Simulation summary

[DFT-r2SCAN] In₆AsSb₅ (P4mm), cadmium replacing indium (next to 2 In and 8 Sb), 1 in 12: change in average atomic volume = -2.548 %
[DFT-HSE06] AgBC₄N₄ (P4̄3m), iridium replacing silver, 1 in 4 (remark: doubtful: a label or description may not fit the structure that was computed): change in average atomic volume = -9.645 %